- amorphous Si53B19Y18Zr10 oxide: r2SCAN+rVV10 (remark: a learned potential made the glass) density (d) 3.154 g/cc, Young's modulus E 71.1 GPa, ⟨CN_cation⟩ 4.47, average distance between bonded atoms 1.835 Å, formation energy -3.11 eV/atom
- melt-quenched amorphous hafnium silicon tantalum oxide (Hf0.63Si0.27Ta0.1O2.05): r2SCAN+rVV10 (remark: a learned potential made the glass) density (d) 7.163 g/cc, Young's modulus E 115 GPa, ⟨CN_cation⟩ 5.56, average distance between bonded atoms 1.993 Å, formation energy -3.41 eV/atom
- amorphous Si oxynitride with 38% N: r2SCAN+rVV10 (remark: a learned potential made the glass) density (d) 2.678 g/cc, Young's modulus E 147 GPa, ⟨CN_cation⟩ 3.99, average distance between bonded atoms 1.679 Å, formation energy -2.11 eV/atom
- amorphous Si36As22Ga9Se33: r2SCAN+rVV10 (remark: a learned potential made the glass) density (d) 3.818 g/cc, Young's modulus E 38.3 GPa, average coordination number 3.17, average distance between bonded atoms 2.380 Å, formation energy -0.169 eV/atom
- melt-quenched amorphous indium silicon zinc oxide (In0.7Si0.21Zn0.09O1.56): r2SCAN+rVV10 (remark: a learned potential made the glass) density (d) 5.910 g/cc, Young's modulus E 104 GPa, ⟨CN_cation⟩ 5.23, average distance between bonded atoms 2.065 Å, formation energy -2.06 eV/atom
- amorphous Ta58Nb33Zr9 oxide: r2SCAN+rVV10 (remark: a learned potential made the glass) density (d) 6.389 g/cc, Young's modulus E 80.5 GPa, ⟨CN_cation⟩ 5.69, average distance between bonded atoms 1.978 Å, formation energy -3.01 eV/atom
- melt-quenched amorphous Ti-Pb-O (cation ratio Ti:Pb = 83:17): r2SCAN+rVV10 (remark: a learned potential made the glass) density (d) 4.896 g/cc, Young's modulus E 94.4 GPa, ⟨CN_cation⟩ 5.79, average distance between bonded atoms 2.078 Å, formation energy -3.07 eV/atom
- amorphous Fe67B28W5: DFT (r2SCAN) (remark: a learned potential made the glass) density (d) 8.099 g/cc, average coordination number 12.1, average distance between bonded atoms 2.441 Å, formation energy 0.00854 eV/atom